Calculations on an ordered monolayer of the carboxylic acid C19H38O2 (R-COOH → RCOO* + H*, R = octadecyl, H* on a surface anion) on clean monoclinic HfO2(001) (coverage 2.53 molecules nm⁻², 2 per surface cell) with r²SCAN+rVV10 on rev-vdW-DF2 geometries (remark: this kind of calculation missed its lab check; such changes were mostly too negative; includes a rearrangement of the surface) yield a work function shift relative to the uncoated surface, from the vacuum potential step in the absence of band bending of -1.58 eV.
Calculations on diffusion of interstitial boron in Cu (space group Fm-3m, cubic) with r²SCAN+rVV10 on rescaled r²SCAN geometries (remark: the same calculation in r2SCAN missed its lab check on diffusivities) yield a 3D migration energy barrier Em without zero-point correction of 0.98 eV and a 3D diffusion barrier with r2SCAN zero-point correction of 0.95 eV.